HSE06 ΔSCF on r2SCAN+rVV10 geometries gives a surface Si atom (bonded to 3 Si, and to Al of the adsorbate; 0.3 Å below the adsorbate-free surface's top heavy atom) beside reacted AlMeCl2 (split into AlCl2 (on Si) and CH3 (on Si)) on bare Si(100), with buckled dimers (p(2×2)) (coverage 0.85 per nm²) (remark: its lab check passed, but had no case like this; other products may be lower) a binding energy Eb of the silicon 2p3/2 level with respect to the vacuum level of the surface without adsorbates (calibrated to one measured line) of 104.45 eV and a binding energy offset of the silicon 2p3/2 photoemission peak from the substrate's own peak of 0.16 eV.